DFT results

1. TaWTe4 (P-6m2): rev-vdW-DF2 average volume per atom 26.2 Å³ per atom
2. MnFeNi2 (I-4m2): PBE density of electronic states g(E) within roughly 0.2 eV on either side of the Fermi level 0.756 states/eV per atom, average Fermi velocity 2.911 10⁵ m/s, spin polarisation in the vicinity of the Fermi level -33.52 %, highest spin moment of any atom 3.254 Bohr magnetons